First-principles data

HSE06 gives MgPd4Zn3 (P4/mmm) (remark: without LO-TO splitting) a highest optical phonon frequency at Γ of 286 1/cm.